Calculated properties

Calculations on C40 CrSi2 with PBEsol+DMFT yield a highest long-lived on-site d-electron moment in the paramagnetic (PM) phase of 0.033 Bohr magnetons and a maximum instantaneous local moment of a d shell of 1.817 Bohr magnetons.
Calculations on Ga substituting for Al (13-fold site) in Mn3Al10 (P63/mmc) (1 in 20) with PBEsol+DMFT yield a highest long-lived on-site d-electron moment in the paramagnetic (PM) phase of 1.054 Bohr magnetons and a maximum instantaneous local moment of a d shell of 2.171 Bohr magnetons.